First-principles data

PET-OMat-S+D3(BJ) (machine-learned potential) predicts that Ga6PAs5 (space group Cm) has a volume of 22.5 Å³/atom.
PET-MAD-S 1.6 (machine-learned potential) gives PdScSi (space group P-6m2) a volume of 16.6 Å³/atom.
HSE06 hybrid DFT gives Sb4P3Se (space group Pm) (remark: doubtful: it relaxed to a cell whose proportions differ from the given one's by over 8%) a volume of 24.4 Å³/atom.
PET-OMAD-S (machine-learned potential) predicts that BaRh3Ge2 (space group P6/mmm) has a volume of 17.9 Å³/atom.